* molybdenum (Im-3m, cubic), substitutional Pd (Mo site) at the 1/2⟨111⟩ dislocation of screw character, slip vector 1/2⟨111⟩, line sense along ⟨111⟩, one defect per 8.1 Å of dislocation length: PBEsol shortest interatomic distance to Pd in the bulk crystal 2.75 angstrom, Löwdin partial charge of Pd in bulk material 0.27 e